When MgVO2 in P4/mmm is calculated with the RPA on the spins' coupling (on r²SCAN+U's orbitals), the RPA ferromagnetic stabilization energy is -258 meV per magnetic atom.